Calculated properties

According to DFT-HSE06, an N dangling bond (backed by three Ga) with added F near the interface of Si3N4 on the polar faces of GaN (1.0 Å into the GaN from interface 2, the N face, (000-1), of GaN against Si3N4) (remark: one site in one model; a lower structure may be missing; the passivant doesn't stay bonded at the defect; the defect moves or rebonds away from this site; its depth differs with its charge; this method missed its lab check) has a transition level above valence band of GaN (-1/-2) of 1.58 eV. At the DFT-HSE06 level, O on N's site with added H near the interface of Al2O3 on GaN(0001) (4.1 Å into the GaN from interface 1, the Ga face, (0001), of GaN against Al2O3) (remark: one site in one model; the passivant doesn't stay bonded at the defect; its depth differs with its charge; this method missed its lab check) shows a transition level above valence band of GaN (+2/0) of 2.52 eV. At the TASK level, a V_O–H complex near the SiO₂/polar GaN interface (Ga-face (0001) GaN/a-SiO₂ interface 1, 2.5 Å into the SiO₂) (remark: one site in one model; the passivant doesn't stay bonded at the defect; the defect moves or rebonds away from this site; the same calculation in HSE06 missed its lab check) shows a transition level above valence band of GaN (+3/+1) of 1.11 eV. At the DFT-HSE06 level, an N vacancy near the interface of Al2SiO5 on GaN(0001) (6.1 Å into the GaN from interface 2, the N face, (000-1), of GaN against Al2SiO5, at a site bonded to 4 Ga) (remark: one site in one model; a metastable level; not converged with the cell's size; an unsure charge correction; this method missed its lab check) shows a transition level above valence band of GaN (+3/+2) of 1.05 eV, a transition level below conduction band of GaN (+3/+2) of 2.16 eV, a transition level above valence band of amorphous Al2SiO5 (+3/+2) of 2.00 eV and a transition level below conduction band of amorphous Al2SiO5 (+3/+2) of 3.72 eV.